Simulation summary

PET-OMat-S (machine-learned potential) predicts that YScSe2 (yttrium scandium selenide) in P-3m1 has an atomic volume of 22.8 Å³/atom.

DFT (PBEsol) predicts that Cu3AgCd2I8 (copper silver cadmium iodide) in C2 has an atomic volume of 32.9 Å³/atom.